Within PBEsol, Ag at the Pt position in Cu3Au-type PtCu3 (1-in-8 replacement) is found to have a density of states within about 0.4 eV of the Fermi level of 0.416 states/eV per atom.
A neutral Si-on-Ni antisite in La2NiCuSi4 (space group Amm2) (32-atom cell) was studied in HISS, where its density of states within about 0.4 eV of the Fermi level equals 0.208 states/eV per atom.
Bi substituting for Sb (4-fold site) in Sr2PdCu4Sb3 (space group C222) (1 in 9) was studied in r²SCAN+SOC, where its density of states within about 0.4 eV of the Fermi level equals 0.272 states/eV per atom.
Within mBEEF, B2 IrAl (space group Pm-3m, #221) is found to have a density of states within about 0.4 eV of the Fermi level of 0.326 states/eV per atom.
monoclinic Pd-Ni-Cu compound PdNi4Cu3 (space group P2/c, #13) was studied in PBEsol, where its density of states within about 0.4 eV of the Fermi level equals 1.230 states/eV per atom and its largest spin moment on one atom equals 0.477 μB.
Y substituting for Ti in Ti3Se4 (space group P63/m) (1 in 12) was studied in r²SCAN, where its density of states within about 0.4 eV of the Fermi level equals 0.640 states/eV per atom.
A neutral C-site vacancy (next to 6 W) in trigonal tantalum tungsten carbide TaWC (space group P-3m1, #164) (cell size N_atoms = 48) was studied in HSE06, where its density of states within about 0.4 eV of the Fermi level equals 0.277 states/eV per atom.
Mn substituting for Cu in CuAl7 (space group P4/mmm) (1 in 8) was studied in PBEsol, where its density of states within about 0.4 eV of the Fermi level equals 0.385 states/eV per atom and its largest spin moment on one atom equals 0.001 μB.
Within HSE03, Hg substituting for Ga in RuCoGaGe (space group F-43m) (1 in 8) is found to have a density of states within about 0.4 eV of the Fermi level of 0.268 states/eV per atom.
Within LDA, Nb3Si2 (space group P4/mbm) is found to have a density of states within about 0.4 eV of the Fermi level of 0.606 states/eV per atom.
Within MS-PBEl, hexagonal platinum bismuth antimonide Pt2BiSb (space group P-6m2, #187) is found to have a density of states within about 0.4 eV of the Fermi level of 0.487 states/eV per atom.
Within EV93, MgSc3Ir2 (space group P4/mmm) is found to have a density of states within about 0.4 eV of the Fermi level of 0.530 states/eV per atom.
Within PBEsol, orthorhombic tantalum niobium tungsten phosphide Ta4NbWP6 (space group Imm2, #44) is found to have a density of states within about 0.4 eV of the Fermi level of 0.237 states/eV per atom.
Within rev-vdW-DF2, Sb substituting for V in MoVSe2Te2 (space group P-6m2) (1 in 4) is found to have a density of states within about 0.4 eV of the Fermi level of 0.471 states/eV per atom, a spin polarisation near the Fermi level of 4.90 %, a net spin moment of the cell of 2.79 μB and a largest spin moment on one atom of 0.991 μB.
Within optPBE-vdW, the neutral Ga self-interstitial in tetragonal Y-Pd-Ga compound YPd5Ga (space group P4/mmm, #123) (cell size N_atoms = 28) is found to have a density of states within about 0.4 eV of the Fermi level of 0.238 states/eV per atom.
Within PBEsol, Ni at the Cu position in cubic Co-Cu-Al compound CoCuAl2 (space group Fm-3m, #225) (1-in-8 replacement) is found to have a density of states within about 0.4 eV of the Fermi level of 0.523 states/eV per atom.
P at the B position in CrB-type niobium monoboride (1-in-14 replacement) was studied in PBEsol, where its density of states within about 0.4 eV of the Fermi level equals 0.288 states/eV per atom.
A neutral Nb-on-Rh antisite in cubic Nb-Fe-Rh compound Nb6FeRh (space group Pm-3, #200) (cell size N_atoms = 32) was studied in HSE03, where its density of states within about 0.4 eV of the Fermi level equals 0.638 states/eV per atom.
Within PBEsol, a neutral C-on-N antisite (site 5 of 5) in trigonal Ti5NbCN5 (space group P3m1, #156) (cell size N_atoms = 48) is found to have a density of states within about 0.4 eV of the Fermi level of 0.352 states/eV per atom.
Zn substituting for In in Pd6InSb (space group P-6m2) (1 in 6) was studied in PBEsol, where its density of states within about 0.4 eV of the Fermi level equals 0.478 states/eV per atom.
Mg at the Sr position in triclinic Ba-Sr-Ca compound Ba5Sr4Ca4 (space group P-1, #2) (1-in-8 replacement) was studied in PBEsol, where its density of states within about 0.4 eV of the Fermi level equals 1.377 states/eV per atom.
The neutral B interstitial in monoclinic palladium zirconium molybdenum selenide PdZrMoSe6 (space group Cm, #8) (cell size N_atoms = 27) was studied in rVV10, where its density of states within about 0.4 eV of the Fermi level equals 0.333 states/eV per atom.
monoclinic Mg-Y-Cu compound Mg11YCu (space group C2/m, #12) was studied in r²SCAN+SOC (remark: doubtful), where its density of states within about 0.4 eV of the Fermi level equals 0.458 states/eV per atom.
orthorhombic Y8ON3 (space group C222, #21) was studied in r²SCAN, where its density of states within about 0.4 eV of the Fermi level equals 0.765 states/eV per atom and its energy of mixing from Y2O and Y2N in the I41/amd structure equals -12.73 meV/atom.
Within rev-vdW-DF2, Cd at the Ag position (5-fold site) in tetragonal Ba-Ag-Sn compound BaAg3Sn (space group I4mm, #107) (1-in-15 replacement) (remark: doubtful: the average over energy may be far from the value at the Fermi level itself, and can even change the other way) is found to have a density of states within about 0.4 eV of the Fermi level of 0.435 states/eV per atom.
Within HSEsol, Co substituting for Mn in Y3Mn2Ni7 (space group C2/m) (1 in 6) is found to have a density of states within about 0.4 eV of the Fermi level of 0.396 states/eV per atom, a spin polarisation near the Fermi level of -21.63 %, a net spin moment of the cell of 24.23 μB and a largest spin moment on one atom of 3.817 μB.
Within TPSS, a neutral Si-site vacancy (site 7 of 8) in monoclinic SnSi8C (space group Cm, #8) (cell size N_atoms = 30) is found to have a density of states within about 0.4 eV of the Fermi level of 0.289 states/eV per atom.
Within HSE06, trigonal TiMo3S2Te6 (space group P3m1, #156) is found to have a density of states within about 0.4 eV of the Fermi level of 0.155 states/eV per atom.
the orthorhombic Sr-Pd compound Sr2Pd(001) surface (space group Pnma, #62) (film thickness 9.6 Å) was studied in r²SCAN+SOC, where its density of states within about 0.4 eV of the Fermi level equals 0.646 states/eV per atom.
A neutral N-site vacancy (site 2 of 4) in monoclinic vanadium molybdenum nitride V3Mo5N8 (space group P2/m, #10) (cell size N_atoms = 32) was studied in r²SCAN+SOC, where its density of states within about 0.4 eV of the Fermi level equals 0.384 states/eV per atom.
Zn at the Mg position in trigonal magnesium lanthanum nickel phosphide MgLaNi2P2 (space group P-3m1, #164) (1-in-4 replacement) was studied in r²SCAN+SOC, where its density of states within about 0.4 eV of the Fermi level equals 0.441 states/eV per atom.
A neutral Al-on-Ca antisite (20-fold site) in Ca3Pt7Al2 (space group C2/m) (36-atom cell) was studied in r²SCAN, where its density of states within about 0.4 eV of the Fermi level equals 0.376 states/eV per atom.